Compound; Symmetry; Functional; Result
Na3SrCa2AsSb2; Amm2; r²SCAN; E_form -1.0 eV/atom
ReTiMoS6; P3m1; LDA+SOC; net magnetization 0.0 μB/atom